DFT results

Task: estimate the DFT-r2SCAN result for bismuth incorporated on the antimony sublattice (BiSb) (next to 1 Co, 1 Rh and 2 Sb) in rhodium cobalt antimonide RhCo3Sb12 (#148) (substituted fraction x = 1/24).
Answer: a-axis length 12.96 Å, cell length c 7.886 Å, doped-site bond distance d_avg, averaged over the 4 nearest neighbours 2.810 Å and volumetric strain based on volume per atom 0.600 %

Q: What does DFT (LDA) give for Ge2Mg2Se2STe (Cm)?
A: The theoretical Eg is 0.70 eV.

Task: estimate the DFT-r2SCAN result for silicon incorporated on the gallium sublattice (SiGa) in ordered In0.6Ga0.4Sb (#8) (substituted fraction x = 1/6).
Answer: a-axis length 7.790 Å, unit-cell edge length b 22.62 Å, cell length c 4.547 Å, doped-site bond distance d_avg, averaged over the 4 nearest neighbours 2.655 Å and volumetric strain based on volume per atom 0.598 %

Task: estimate the TM result for neutral interstitial hydrogen (H_i) in TaNb2 intermetallic (#65) (supercell of 24 atoms).
Answer: electronic density of states near the Fermi level (within about 0.4 eV) 1.279 states/eV per atom

Q: What does PET-OMAD-S (machine-learned potential) give for Hf substituting for Y in Y3AuAl3Ge2 (P31m) (1 in 9)?
A: The substitutional energy is 1.09 eV.

Task: estimate the DFT-PBEsol result for the titanium vanadium carbide Ti2V2C3 (#12).
Answer: electronic density of states near the Fermi level (within about 0.2 eV) 0.404 states/eV per atom

Q: What does DFT-r2SCAN give for the (010) surface of sodium carbide NaC (#71) (8.1-Å-thick slab)?
A: The E_surf is 0.58 J/m².

Task: estimate the PET-OMat-S (machine-learned potential) result for the (100) surface of YRh2Zn4 intermetallic (#136) (11.0-Å-thick slab).
Answer: E_surf 1.40 J/m²